Simulation summary

Q: What does HISS give for O at an interstitial site in amorphous In-Ga oxide (In:Ga = 3:1 at. ratio) (at a site where it rests at charge 0 as a peroxide ion, with O bonded to Ga at 2.03 Å, Ga at 2.03 Å, In at 2.22 Å, and O bonded to In at 2.25 Å, In at 2.29 Å, Fermi level at the conduction band minimum, against ½O2) (remark: a learned potential made the glass; not checked against measurements, and a related check on crystals missed; a single hole may be bound too weakly; one site in one model)?
A: The charged-state formation energy (q = -1) is 0.24 eV.

Q: What does r²SCAN + harmonic transition-state theory give for O interstitial migration in RuAl (Pm-3m) (under 1 bar each of H2O and H2, as if the solution stayed dilute and no compound formed) (remark: not checked against measurements)?
A: The log₁₀ of the permeability Φ (atoms m⁻¹ s⁻¹) at 100 °C is -20.8, the log₁₀ of the permeability Φ (atoms m⁻¹ s⁻¹) at 400 °C is -2.3 and the log₁₀ of the permeability Φ (atoms m⁻¹ s⁻¹) at 800 °C is 6.4.